Calculated properties

Compound & Symmetry & Case & Method & Remark & (+1/-1) transition level above the bulk valence band maximum for the defect at the dislocation core [eV] \\
\hline
InP (indium phosphide) & F-43m & substitutional Se on the P site at the P-core 30° Shockley partial, Burgers vector 1/6⟨112⟩, line along ⟨110⟩, glide plane (111), core structure: glide set, with its core atoms paired along the line, one defect per 16.7 Å of line & HSE06 on r2SCAN geometries & not checked against measurements; includes the potential of a charged line, which depends on the cell & 0.74 \\